Calculated properties

polar o-Hf0.5Zr0.5O2 co-doped on the cation sublattice with Ca (6.25%) and W (6.25%), stress-free, one quasi-random Hf14Zr14Ca2W2O64 cell, uniform polarization reversal with oxygen crossing the cation planes, through Pbcm by LDA (remark: the same calculation in r2SCAN+rVV10 missed its lab check; real films switch at far lower fields) → ideal coercive field from the steepest point of the switching energy profile, forward 17.4 MV/cm, intrinsic Ec from the steepest slope of the path (backward) 17.3 MV/cm
layer-doped Pca21 HfO2 (Al cation fraction 6.25%, adjacent cation planes parallel to the ab plane filled in succession, charge compensated by vacancies on 1.56% of the O sublattice), stress-free, Hf30Al2O63 cell, uniform polarization reversal with oxygen crossing the cation planes, through Pbcm by LDA (remark: the same calculation in r2SCAN+rVV10 missed its lab check; real films switch at far lower fields) → ideal coercive field from the steepest point of the switching energy profile, forward 15.3 MV/cm, intrinsic Ec from the steepest slope of the path (backward) 15.3 MV/cm
polar orthorhombic HfO2 (space group 29) with a cation-site Ce fraction of 6.25%, (001) film at -2% biaxial strain, one quasi-random Hf30Ce2O64 cell, uniform polarization reversal with oxygen crossing the cation planes, through Pbcm by r²SCAN+rVV10 (remark: this method missed its lab check; real films switch at far lower fields) → ideal coercive field from the steepest point of the switching energy profile, forward 19.9 MV/cm, intrinsic Ec from the steepest slope of the path (backward) 19.8 MV/cm
polar orthorhombic ZrO2 (space group 29) with a cation-site Ce fraction of 6.25%, (111) film at +3% biaxial strain, one quasi-random Zr30Ce2O64 cell, uniform polarization reversal through the tetragonal structure by PBEsol (remark: the same calculation in r2SCAN+rVV10 missed its lab check; probably an upper bound; the tetragonal structure is distorted; real films switch at far lower fields) → ideal coercive field from the steepest point of the switching energy profile, forward 11.6 MV/cm, intrinsic Ec from the steepest slope of the path (backward) 5.6 MV/cm
Ca-doped polar orthorhombic ZrO2 (Pca2₁) with Ca on 3.12% of cation sites and charge-compensating vacancies on 1.56% of O sites, (001) film at -2% biaxial strain, one quasi-random Zr31CaO63 cell, uniform polarization reversal with oxygen crossing the cation planes, through Pbcm by r²SCAN+rVV10 (remark: this method missed its lab check; real films switch at far lower fields) → ideal coercive field from the steepest point of the switching energy profile, forward 15.6 MV/cm, intrinsic Ec from the steepest slope of the path (backward) 17.6 MV/cm
Sr-doped polar orthorhombic HfO2 (Pca2₁) with Sr on 6.25% of cation sites, compensating vacancies on 3.12% of O sites, and the dopants filling adjacent cation planes normal to b in turn, stress-free, Hf30Sr2O62 cell, uniform polarization reversal with the polar and spacer layers swapping roles by r²SCAN+rVV10 (remark: this method missed its lab check; real films switch at far lower fields) → ideal coercive field from the steepest point of the switching energy profile, forward 17.1 MV/cm, intrinsic Ec from the steepest slope of the path (backward) 12.6 MV/cm
polar orthorhombic Hf0.5Zr0.5O2 (space group 29) with a cation-site Ce fraction of 6.25%, (001) film at +1% biaxial strain, one quasi-random Hf15Zr15Ce2O64 cell, uniform polarization reversal with oxygen crossing the cation planes, through Pbcm by LDA (remark: the same calculation in r2SCAN+rVV10 missed its lab check; real films switch at far lower fields) → ideal coercive field from the steepest point of the switching energy profile, forward 15.2 MV/cm, intrinsic Ec from the steepest slope of the path (backward) 15.2 MV/cm
layer-doped Pca21 HfO2 (Al cation fraction 12.5%, adjacent cation planes parallel to the ab plane filled in succession, charge compensated by vacancies on 3.12% of the O sublattice), stress-free, Hf28Al4O62 cell, uniform polarization reversal with the polar and spacer layers swapping roles by PBEsol (remark: the same calculation in r2SCAN+rVV10 missed its lab check; real films switch at far lower fields) → ideal coercive field from the steepest point of the switching energy profile, forward 9.4 MV/cm, intrinsic Ec from the steepest slope of the path (backward) 5.2 MV/cm
polar o-ZrO2 co-doped on the cation sublattice with In (6.25%) and Ta (6.25%), stress-free, one quasi-random Zr28In2Ta2O64 cell, uniform polarization reversal with oxygen crossing the cation planes, through Pbcm by LDA (remark: the same calculation in r2SCAN+rVV10 missed its lab check; real films switch at far lower fields) → ideal coercive field from the steepest point of the switching energy profile, forward 14.5 MV/cm, intrinsic Ec from the steepest slope of the path (backward) 14.4 MV/cm
polar orthorhombic (Pca21) ZrO2 with Ni on 3.12% of the cation sites and compensating vacancies on 1.56% of the O sites, stress-free, one quasi-random Zr31NiO63 cell, uniform polarization reversal with oxygen crossing the cation planes, through Pbcm by r²SCAN (remark: the same calculation in r2SCAN+rVV10 missed its lab check; real films switch at far lower fields) → ideal coercive field from the steepest point of the switching energy profile, forward 14.3 MV/cm, intrinsic Ec from the steepest slope of the path (backward) 14.3 MV/cm
polar orthorhombic (Pca21) Hf0.5Zr0.5O2 with Ca on 3.12% of the cation sites and compensating vacancies on 1.56% of the O sites, (111) film at -1% biaxial strain, one quasi-random Zr16Hf15CaO63 cell, uniform polarization reversal with the polar and spacer layers swapping roles by LDA (remark: the same calculation in r2SCAN+rVV10 missed its lab check; real films switch at far lower fields) → ideal coercive field from the steepest point of the switching energy profile, forward 9.3 MV/cm, intrinsic Ec from the steepest slope of the path (backward) 8.4 MV/cm
wurtzite GaN with Sc on 29.2% of the cation sites, stress-free, one quasi-random Ga34Sc14N48 cell, uniform polarization reversal through the layered hexagonal structure by LDA (remark: the same calculation in r2SCAN+rVV10 missed its lab check; real films switch at far lower fields) → ideal coercive field from the steepest point of the switching energy profile, forward 21.4 MV/cm, intrinsic Ec from the steepest slope of the path (backward) 21.4 MV/cm
polar orthorhombic (Pca21) ZrO2 with Y on 6.25% of the cation sites and Nb on 6.25% of the cation sites, (001) film at -2% biaxial strain, one quasi-random Zr28Y2Nb2O64 cell, uniform polarization reversal with oxygen crossing the cation planes, through Pbcm by r²SCAN+rVV10 (remark: this method missed its lab check; real films switch at far lower fields) → ideal coercive field from the steepest point of the switching energy profile, forward 13.7 MV/cm, intrinsic Ec from the steepest slope of the path (backward) 13.5 MV/cm
polar orthorhombic (Pca21) ZrO2 with Sc on 6.25% of the cation sites and compensating vacancies on 1.56% of the O sites, (111) film at -3% biaxial strain, one quasi-random Zr30Sc2O63 cell, uniform polarization reversal through the tetragonal structure by LDA (remark: the same calculation in r2SCAN+rVV10 missed its lab check; real films switch at far lower fields) → ideal coercive field from the steepest point of the switching energy profile, forward 8.7 MV/cm, intrinsic Ec from the steepest slope of the path (backward) 11.6 MV/cm
wurtzite ZnO with Mg on 50% of the cation sites, (0001) film at +3% biaxial strain, one quasi-random Zn24Mg24O48 cell, uniform polarization reversal through the layered hexagonal structure by r²SCAN (remark: the same calculation in r2SCAN+rVV10 missed its lab check; real films switch at far lower fields) → ideal coercive field from the steepest point of the switching energy profile, forward 5.7 MV/cm, intrinsic Ec from the steepest slope of the path (backward) 5.8 MV/cm
magnesium- and silicon-codoped wurtzite AlN, with 25% and 25% of cation sites occupied, respectively, stress-free, one quasi-random Al24Mg12Si12N48 cell, uniform polarization reversal through the layered hexagonal structure by r²SCAN+rVV10 (remark: this method missed its lab check; real films switch at far lower fields) → ideal coercive field from the steepest point of the switching energy profile, forward 35.2 MV/cm, intrinsic Ec from the steepest slope of the path (backward) 33.5 MV/cm
wurtzite Al0.75Sc0.25N doped with 16.7% La on the cation sites, (0001) film at -2% biaxial strain, one quasi-random Al28Sc12La8N48 cell, uniform polarization reversal through the layered hexagonal structure by r²SCAN (remark: the same calculation in r2SCAN+rVV10 missed its lab check; real films switch at far lower fields) → ideal coercive field from the steepest point of the switching energy profile, forward 39.5 MV/cm, intrinsic Ec from the steepest slope of the path (backward) 41.1 MV/cm
Sr-doped polar orthorhombic HfO2 (Pca2₁) with Sr on 3.12% of cation sites and charge-compensating vacancies on 1.56% of O sites, (111) film at -2% biaxial strain, one quasi-random Hf31SrO63 cell, uniform polarization reversal with the polar and spacer layers swapping roles by LDA (remark: the same calculation in r2SCAN+rVV10 missed its lab check; real films switch at far lower fields) → ideal coercive field from the steepest point of the switching energy profile, forward 13.4 MV/cm, intrinsic Ec from the steepest slope of the path (backward) 9.0 MV/cm
Pb-doped polar orthorhombic HfO2 (Pca2₁) with Pb on 6.25% of cation sites and charge-compensating vacancies on 3.12% of O sites, stress-free, one quasi-random Hf30Pb2O62 cell, uniform polarization reversal with oxygen crossing the cation planes, through Pbcm by r²SCAN (remark: the same calculation in r2SCAN+rVV10 missed its lab check; real films switch at far lower fields) → ideal coercive field from the steepest point of the switching energy profile, forward 18.0 MV/cm, intrinsic Ec from the steepest slope of the path (backward) 18.1 MV/cm
Fe-doped polar orthorhombic HfO2 (Pca2₁) with Fe on 18.8% of cation sites and charge-compensating vacancies on 4.69% of O sites, stress-free, one quasi-random Hf26Fe6O61 cell, uniform polarization reversal with oxygen crossing the cation planes, through Pbcm by r²SCAN+rVV10 (remark: this method missed its lab check; an electronic state is unsure; real films switch at far lower fields) → ideal coercive field from the steepest point of the switching energy profile, forward 19.4 MV/cm, intrinsic Ec from the steepest slope of the path (backward) 22.3 MV/cm
calcium- and silicon-codoped wurtzite GaN, with 16.7% and 16.7% of cation sites occupied, respectively, stress-free, one quasi-random Ga32Ca8Si8N48 cell, uniform polarization reversal through the layered hexagonal structure by LDA (remark: the same calculation in r2SCAN+rVV10 missed its lab check; real films switch at far lower fields) → ideal coercive field from the steepest point of the switching energy profile, forward 42.5 MV/cm, intrinsic Ec from the steepest slope of the path (backward) 44.9 MV/cm
La-doped polar orthorhombic ZrO2 (Pca2₁) with La on 6.25% of cation sites and charge-compensating vacancies on 1.56% of O sites, stress-free, one quasi-random Zr30La2O63 cell, uniform polarization reversal through the tetragonal structure by r²SCAN (remark: the same calculation in r2SCAN+rVV10 missed its lab check; real films switch at far lower fields) → ideal coercive field from the steepest point of the switching energy profile, forward 7.1 MV/cm, intrinsic Ec from the steepest slope of the path (backward) 3.6 MV/cm
Gd-doped polar orthorhombic Hf0.5Zr0.5O2 (Pca2₁) with Gd on 6.25% of cation sites and charge-compensating vacancies on 1.56% of O sites, (111) film at 0% biaxial strain, one quasi-random Hf15Zr15Gd2O63 cell, uniform polarization reversal with oxygen crossing the cation planes, through Pbcm by LDA (remark: the same calculation in r2SCAN+rVV10 missed its lab check; real films switch at far lower fields) → ideal coercive field from the steepest point of the switching energy profile, forward 18.3 MV/cm, intrinsic Ec from the steepest slope of the path (backward) 17.3 MV/cm
Ca-doped polar orthorhombic Hf0.5Zr0.5O2 (Pca2₁) with Ca on 3.12% of cation sites and charge-compensating vacancies on 1.56% of O sites, stress-free, one quasi-random Zr16Hf15CaO63 cell, uniform polarization reversal through the tetragonal structure by PBEsol (remark: the same calculation in r2SCAN+rVV10 missed its lab check; real films switch at far lower fields) → ideal coercive field from the steepest point of the switching energy profile, forward 9.9 MV/cm, intrinsic Ec from the steepest slope of the path (backward) 8.8 MV/cm